Simulation summary

compound, symmetry, case, functional, density of states within about 0.2 eV of the Fermi level [states/eV per atom], energy relative to the unstrained cell [meV/atom], shear stress [GPa]
LaNiSnSi, Cmcm, +5.4% shear strain between [100] and [010], r2SCAN, 0.397, 7.649, 2.272